crystal	system	method	remark	longitudinal sound speed along c at open circuit [km/s]
wurtzite GaN with Lu on 33.3% of the cation sites	(0001) film at +2% biaxial strain, one quasi-random Ga32Lu16N48 cell	DFT-r2SCAN	not checked against measurements	5.61